{"compound": "WNbGeSi3", "space_group": "#99", "system": "point defect v_W (q = 0), 24-atom cell, from the pure elements", "method": "MACE-MPA-0 (machine-learned potential)", "formation energy E_f [eV]": 2.7}
{"compound": "Al3AsSb2", "space_group": "#186", "system": "(10-10) face, 3.7 Å film", "method": "DFT (PBEsol)", "computed direct band gap [eV]": 1.454}
{"compound": "SnTa", "space_group": "#198", "method": "optB88-vdW", "DOS within ~0.2 eV of EF [states/eV per atom]": 0.399}
{"compound": "CuPtLa3", "space_group": "#12", "system": "(010) face, 8.1 Å film", "method": "optB88-vdW", "remark": "doubtful: it includes the strain energy of another functional's geometry", "surface energy [J m⁻²]": 1.1}
{"compound": "CaHSBr", "space_group": "P63mc", "system": "(11-20) surface, 8.7 Å film", "method": "hybrid DFT (HSE06)", "film thickness (nucleus to nucleus) [angstrom]": 6.978, "closest atom–atom distance [angstrom]": 1.341}
{"compound": "YIrPtSi2", "space_group": "P4/nmm", "method": "vdW-DF", "DOS within ~0.4 eV of EF [states/eV per atom]": 0.328}
{"compound": "InZnMoF6", "space_group": "#149", "system": "point defect In_i (q = 0), 27-atom cell", "method": "DFT (PBEsol)", "remark": "doubtful", "total spin magnetic moment of the cell [μB]": 10}
{"compound": "Mg2Si3O8", "space_group": "#12", "method": "HISS", "computed direct band gap [eV]": 9.054, "reciprocal of the direction-averaged inverse hole effective mass [mₑ]": 2.575}
{"compound": "MoP2", "space_group": "#36", "system": "point defect Ce_Mo, 1 in 12", "method": "hybrid DFT (HSE06)", "remark": "doubtful: it includes the strain energy of another functional's geometry", "substitution energy E_sub [eV]": 1.7}
{"compound": "Al6N2P3As", "space_group": "Cm", "system": "neutral P vacancy (site 2 of 3), 36-atom cell, from the pure elements", "method": "hybrid DFT (HSE06)", "remark": "doubtful: it includes the strain energy of another functional's geometry", "formation energy E_f [eV]": 3.4}
{"compound": "AlAgLa4", "space_group": "#123", "method": "MACE-MPA-0 (machine-learned potential)", "elastic constant C44 [GPa]": 17.77, "νH": 0.343, "vL (polycrystal) [km/s]": 2.884, "isotropic aggregate VS [km/s]": 1.410, "Debye temperature ΘD from the average sound velocity [K]": 150.2}
{"compound": "K2AgSb", "space_group": "Cmcm", "system": "Se substituting for Sb, 25% Se", "method": "hybrid DFT (HSE06)", "computed largest eigenvalue gap in the neighborhood of the Fermi level [eV]": 1.372, "computed E_LUMO − E_HOMO [eV]": 0.000}
{"compound": "Ba2LaTaO6", "space_group": "C2/m", "system": "Rb substituting for Ba, 8.33% Rb", "method": "DFT (r2SCAN)", "total spin magnetic moment of the cell [μB]": 1, "highest spin moment of any atom [μB]": 0.065}
{"compound": "Au2Pd2Mo", "space_group": "#164", "system": "(10-10) face, 7.2 Å film", "method": "r2SCAN+SOC", "DOS within ~0.2 eV of EF [states/eV per atom]": 0.723}
{"compound": "In8Sr", "space_group": "#139", "system": "(100) face, 4.9 Å film", "method": "hybrid DFT (HSE06)", "computed band gap Eg [eV]": 0.0}
{"compound": "Ti3VC3N", "space_group": "#160", "system": "(11-20) face, 4.5 Å film", "method": "DFT-LDA", "DOS within ~0.2 eV of EF [states/eV per atom]": 0.482}
{"compound": "Ir2LaGe", "space_group": "#141", "system": "point defect Si_Ge, 25% Si", "method": "rSCAN", "DOS within ~0.4 eV of EF [states/eV per atom]": 0.370}
{"compound": "Cd3S2Te", "space_group": "Imm2", "system": "(100) surface, 8.5 Å film", "method": "DFT (PBEsol)", "conduction band minimum below the vacuum level [eV]": 4.1}
{"compound": "W3VB8", "space_group": "#191", "method": "hybrid DFT (HSE06)", "DOS within ~0.4 eV of EF [states/eV per atom]": 0.393}
{"compound": "AgScTe2O8", "space_group": "#65", "method": "MACE-MPA-0 (machine-learned potential)", "incompressibility [GPa]": 116}
{"compound": "InAlS2", "space_group": "C2/m", "system": "(110) surface, 10.1 Å film", "method": "hybrid DFT (HSE06)", "conduction band minimum below the vacuum level [eV]": 4.2}
{"compound": "Fe4Mo3NbTi4", "space_group": "#10", "method": "DFT (r2SCAN)", "mean bond length at the Mo site for 6-fold coordination [angstrom]": 2.492, "mean bond length at the Nb site for 6-fold coordination [angstrom]": 2.509}
{"compound": "Pb2AcNaS4", "space_group": "#139", "method": "hybrid DFT (HSE06)", "computed band gap Eg [eV]": 1.4}
{"compound": "MoCs2OF5", "space_group": "#107", "system": "(100) face, 6.4 Å film", "method": "DFT (r2SCAN)", "conduction band minimum below the vacuum level [eV]": 3.1}